Calculated properties

gas-phase dissociation Ge(iPr)Cl3⁺ → Ge(iPr)Cl2 + Cl⁺
functional: ωB97M-V//ωB97X-D3(BJ)
remark: not checked against measurements
ΔE of dissociation at 0 K: 7.27 eV

gas-phase dissociation Sn(iPr)(NMe2)3⁺ → Sn(iPr)(NMe2)2 + NMe2⁺
functional: ωB97M-V//ωB97X-D3(BJ)
remark: not checked against measurements; a ground state's spin is unsure; the ion is taken intact, though it has a lower isomer
ΔE of dissociation at 0 K: 4.41 eV

gas-phase dissociation SnMe3(CF3)⁻ → SnMe2(CF3) + CH3⁻
functional: ωB97M-V//ωB97X-D3(BJ)
remark: not checked against measurements; the ion is at best metastable; a dipole-bound anion wouldn't show in this basis
ΔE of dissociation at 0 K: 2.86 eV

gas-phase dissociation IrH(chd)⁻ → Ir(chd)⁻ + H, chd: 1,3-cyclohexadiene
functional: ωB97M-V//ωB97X-D3(BJ)
remark: not checked against measurements
ΔE of dissociation at 0 K: 3.73 eV

the gas-phase dissociation 2-C4F8⁺ → CF3CFCFCF2 + F⁺, parent molecule: (E)-octafluoro-2-butene
functional: ωB97M-V//ωB97X-D3(BJ)
remark: not checked against measurements
ΔE of dissociation at 0 K: 11.58 eV

loss of O⁻ from gaseous PO<sub>2</sub>⁻ to give PO
functional: ωB97M-V//ωB97X-D3(BJ)
remark: not checked against measurements
ΔE of dissociation at 0 K: 7.07 eV

the gas-phase dissociation AlMe(NMe2)2⁻ → Al(NMe2)2⁻ + CH3
functional: ωB97M-V//ωB97X-D3(BJ)
remark: not checked against measurements; the ion is at best metastable
ΔE of dissociation at 0 K: 2.11 eV

gas-phase dissociation MoCl4(NEt2)⁻ → MoCl3(NEt2) + Cl⁻
functional: ωB97M-V//ωB97X-D3(BJ)
remark: not checked against measurements
ΔE of dissociation at 0 K: 2.34 eV